We ran r2SCAN meta-GGA on the Y_Sc defect (site 1 of 3) in rhombohedral AlIn3Sc3N7 [R3m] (1 in 9) and found that its calculated largest energy gap near the Fermi level is 1.517 eV and its calculated HOMO-LUMO energy gap ΔE_HL is 1.517 eV.
We ran DFT (PBEsol) on orthorhombic Sn2SeTe [Pmc21] and found that its atomic volume is 28.7 Å³ per atom.
When the neutral La_i defect in tetragonal La8Ge5Sb [I-4] (28-atom cell, from the pure elements) is calculated with vdW-DF2 (remark: doubtful: it includes the strain energy of another functional's geometry), the ΔE_f is 3.34 eV.
We ran DFT (PBEsol) on the neutral V_Hg defect (site 3 of 3) in trigonal Hg3Cd3S5Te [P3m1] (36-atom cell, from the pure elements) and found that its ΔE_f is 2.19 eV.
When MgRh2Bi4 [R-3m] is calculated with r2SCAN meta-GGA, the unit cell dimension a is 4.519 Å and the lattice constant c is 29.01 Å.
When N substituting for O (site 3 of 3) in Mg3Pb3P2TeO14 [P321] (1 in 28) is calculated with DFT (PBEsol), the calculated HOMO-LUMO energy gap ΔE_HL is 0.483 eV.
We ran PET-MAD-S 1.6 (machine-learned potential) on a (11-20)-oriented surface of rhombohedral SnPbO3 [R-3c] (5.8 Å film) and found that its surface energy σ is 0.49 J m⁻².
When a neutral N interstitial in UCoAs2 [P4/nmm] (32-atom cell) is calculated with DFT-LDA, the density of states N(E) averaged over approximately E_F ± 0.4 eV is 1.745 states/eV per atom, the spin polarisation in the vicinity of the Fermi level is 30.63 %, the total spin magnetic moment of the cell is 12.53 Bohr magnetons and the largest on-site spin moment is 1.198 Bohr magnetons.
When the P_As defect (site 5 of 7) in monoclinic Ga6InAs7 [Cm] (1 in 21) is calculated with HSE06 hybrid DFT (remark: doubtful: it includes the strain energy of another functional's geometry), the substitution energy is 0.02 eV.
We ran PBEsol0 on the neutral V_S defect (site 1 of 4) in trigonal W2S2SeTe [P3m1] (36-atom cell) (remark: doubtful: the run may have ended in a false, metastable or unconverged electronic or spin state) and found that its calculated largest energy gap near the Fermi level is 0.633 eV and its calculated HOMO-LUMO energy gap ΔE_HL is 0.633 eV.
When the As_Pd defect (11-fold site) in trigonal Pd2Ge [P31m] (1 in 18) is calculated with WC, the density of states N(E) averaged over approximately E_F ± 0.4 eV is 0.245 states/eV per atom.
We ran r2SCAN meta-GGA on orthorhombic Li3PSe4 [Pmn21] and found that its calculated band-gap energy is 2.26 eV.